Simulation summary

Na3LaTb2S6 [C2/m, monoclinic] by r²SCAN => mean net atomic charge of Na from Bader analysis 0.87 e, mean net atomic charge of La from Bader analysis 1.91 e, mean net atomic charge of Tb from Bader analysis 1.96 e, mean net atomic charge of S from Bader analysis -1.41 e
Ni2PtSb [P4/mmm, tetragonal] by r²SCAN => ρλ product along the least favorable axis 36.7 ×10⁻¹⁶ Ω m²
La3SbTe2 [P-3m1, trigonal] by r2SCAN+rVV10 => mean imaginary part of the interband dielectric function from 800 to 2500 nm 1.4
Cs2KInCl5 [Cmc21, orthorhombic] by r2SCAN+rVV10 => ħω_p 1.84 eV, rms electron group velocity at E_F 7.64 ×10⁵ m/s, product of electrical resistivity ρ and carrier mean free path λ 111 ×10⁻¹⁶ Ω m², minimum plasma frequency 0.06 eV, plasma frequency along the direction where it is highest 3.14 eV, ρλ product along the best axis 38.1 ×10⁻¹⁶ Ω m²